{"formula": "ordered In0.8Ga0.2P", "sg": "I-4, no. 82", "case": "neutral interstitial hydrogen atom, 30 atoms per supercell, pure elements as reference", "xc": "PBEsol", "formation energy E_f [eV]": 1.70}
{"formula": "CsNaPb2Br6", "sg": "R3", "case": "neutral Li interstitial, 30-atom cell, from the pure elements", "xc": "optB86b-vdW", "remark": "doubtful: it includes the strain energy of another functional's geometry", "formation energy E_f [eV]": -0.56}
{"formula": "AlAsGa5Sb5", "sg": "P3m1, no. 156", "case": "neutral gallium vacancy (site 2 of 5), 36 atoms per supercell, pure elements as reference", "xc": "LDA", "remark": "doubtful: it includes the strain energy of another functional's geometry", "formation energy E_f [eV]": 2.27}
{"formula": "Ca2Pt4Si3Zn", "sg": "P-4m2, no. 115", "case": "neutral platinum vacancy (site 1 of 3), 40 atoms per supercell, pure elements as reference", "xc": "PET-MAD-S 1.6 (machine-learned potential)", "formation energy E_f [eV]": 1.60}
{"formula": "ordered Sn0.5Ge0.5Te", "sg": "C2, no. 5", "case": "neutral germanium vacancy (site 2 of 3), 36 atoms per supercell, pure elements as reference", "xc": "PBEsol", "remark": "doubtful", "formation energy E_f [eV]": 0.11}
{"formula": "Hf3Ta3NbC7", "sg": "P1", "case": "neutral Nb-on-Hf antisite (site 1 of 3), 28-atom cell, from the pure elements", "xc": "MACE-MPA-0 (machine-learned potential)", "formation energy E_f [eV]": 1.05}
{"formula": "Ga3Al4P4As3", "sg": "R3m", "case": "neutral As-on-Ga antisite (site 1 of 3), 42-atom cell, from the pure elements", "xc": "r2SCAN", "formation energy E_f [eV]": 2.65}
{"formula": "Ba3Nb2O9Ti", "sg": "P-3m1, no. 164", "case": "neutral niobium vacancy, 30 atoms per supercell, pure elements as reference", "xc": "r2SCAN", "formation energy E_f [eV]": 5.85}
{"formula": "AsSiTe2Ti2", "case": "neutral silicon vacancy in a sheet, 24 atoms per supercell, pure elements as reference", "xc": "HSE06", "remark": "doubtful: it includes the strain energy of another functional's geometry", "formation energy E_f [eV]": 0.71}
{"formula": "InPd6Ti", "sg": "P4/mmm, no. 123", "case": "neutral palladium vacancy (next to 2 In, 8 Pd and 2 Ti), 32 atoms per supercell, pure elements as reference", "xc": "r2SCAN", "formation energy E_f [eV]": 1.69}
{"formula": "Cd5PbS3Te3", "sg": "Cm, no. 8", "case": "neutral tellurium vacancy (next to 2 Cd and 2 Pb), 36 atoms per supercell, pure elements as reference", "xc": "HSE06", "formation energy E_f [eV]": 1.33}
{"formula": "BeHgS2", "sg": "R3m, no. 160", "case": "neutral mercury vacancy, 28 atoms per supercell, pure elements as reference", "xc": "PET-OMat-S (machine-learned potential)", "formation energy E_f [eV]": 1.21}
{"formula": "ZnGaBi", "sg": "F-43m", "case": "neutral Bi-on-Ga antisite, 24-atom cell, from the pure elements", "xc": "r²SCAN+SOC", "remark": "doubtful", "formation energy E_f [eV]": 0.74}
{"formula": "Ni2SbSn", "sg": "P-6m2, no. 187", "case": "neutral tin vacancy, 32 atoms per supercell, pure elements as reference", "xc": "r²SCAN+rVV10", "formation energy E_f [eV]": 2.78}
{"formula": "As2Sc6Se3Si", "sg": "C2/m, no. 12", "case": "neutral selenium vacancy (site 2 of 2), 36 atoms per supercell, pure elements as reference", "xc": "r2SCAN", "formation energy E_f [eV]": 4.41}
{"formula": "AlAu5Mn", "sg": "P4/mmm, no. 123", "case": "neutral antisite gold on the manganese sublattice, 28 atoms per supercell, pure elements as reference", "xc": "AM05", "remark": "doubtful: it includes the strain energy of another functional's geometry", "formation energy E_f [eV]": -0.11}
{"formula": "As3Ga5NP", "sg": "Cm, no. 8", "case": "neutral gallium vacancy (site 2 of 5), 30 atoms per supercell, pure elements as reference", "xc": "r²SCAN+D4", "formation energy E_f [eV]": 3.89}
{"formula": "MnNbRu2", "sg": "P4/mmm, no. 123", "case": "neutral antisite niobium on the manganese sublattice, 32 atoms per supercell, pure elements as reference", "xc": "PET-OMat-S (machine-learned potential)", "formation energy E_f [eV]": -0.29}
{"formula": "Y3Zn2Ga", "sg": "P4/mmm", "case": "neutral Y-on-Zn antisite, 24-atom cell, from the pure elements", "xc": "SevenNet-0 (machine-learned potential)", "formation energy E_f [eV]": 1.46}
{"formula": "Rh8Al", "sg": "I4/mmm", "case": "neutral B interstitial, 27-atom cell, Rh-rich", "xc": "HSE06", "remark": "doubtful: it includes the strain energy of another functional's geometry", "formation energy E_f [eV]": -0.80}
{"formula": "ordered GaP0.5Sb0.5", "sg": "P1, no. 1", "case": "neutral gallium interstitial, 24 atoms per supercell, pure elements as reference", "xc": "PET-OMat-S (machine-learned potential)", "formation energy E_f [eV]": 1.74}
{"formula": "In4Ga2N5As", "sg": "P1", "case": "neutral Ga-on-In antisite (site 1 of 4), 24-atom cell, from the pure elements", "xc": "BEEF-vdW", "remark": "doubtful: it includes the strain energy of another functional's geometry", "formation energy E_f [eV]": -1.15}
{"formula": "Ti6VMoC4", "sg": "R3m", "case": "neutral Ti vacancy (site 1 of 2), 24-atom cell, from the pure elements", "xc": "PBEsol", "formation energy E_f [eV]": 4.41}
{"formula": "C2InSSc4", "sg": "P-6m2, no. 187", "case": "neutral interstitial nitrogen atom, 32 atoms per supercell, pure elements as reference", "xc": "PBEsol", "formation energy E_f [eV]": -0.68}
{"formula": "Al3P2Sb", "sg": "Imm2, no. 44", "case": "neutral phosphorus vacancy, 54 atoms per supercell, pure elements as reference", "xc": "r2SCAN", "remark": "doubtful", "formation energy E_f [eV]": 4.40}
{"formula": "CuRh2Zr", "sg": "Fm-3m, no. 225", "case": "neutral copper vacancy, 32 atoms per supercell, pure elements as reference", "xc": "PET-MAD-S 1.6 (machine-learned potential)", "formation energy E_f [eV]": 1.48}
{"formula": "In5GaAs5Sb", "sg": "Cm", "case": "neutral As interstitial, 36-atom cell, from the pure elements", "xc": "r2SCAN", "remark": "doubtful", "formation energy E_f [eV]": 2.40}
{"formula": "trigonal BaSi2", "sg": "P-3m1", "case": "neutral Ba vacancy, 27-atom cell, Ba-rich", "xc": "OFR2", "remark": "doubtful: it includes the strain energy of another functional's geometry", "formation energy E_f [eV]": 2.70}
{"formula": "C4Ta2TiW", "sg": "Cmmm, no. 65", "case": "neutral titanium vacancy, 32 atoms per supercell, pure elements as reference", "xc": "PBEsol", "formation energy E_f [eV]": 5.09}
{"formula": "CaCuGe2Pt", "sg": "I-4m2, no. 119", "case": "neutral antisite platinum on the germanium sublattice, 25 atoms per supercell, pure elements as reference", "xc": "r2SCAN", "formation energy E_f [eV]": 0.03}
{"formula": "AsFHfO4", "sg": "C2/m, no. 12", "case": "neutral arsenic vacancy, 28 atoms per supercell, pure elements as reference", "xc": "WC", "remark": "doubtful: it includes the strain energy of another functional's geometry", "formation energy E_f [eV]": 7.78}
{"formula": "B4GaP4Sb", "sg": "Imm2, no. 44", "case": "neutral boron vacancy (site 2 of 4), 50 atoms per supercell, pure elements as reference", "xc": "r²SCAN+SOC", "remark": "doubtful: it includes the strain energy of another functional's geometry", "formation energy E_f [eV]": 0.92}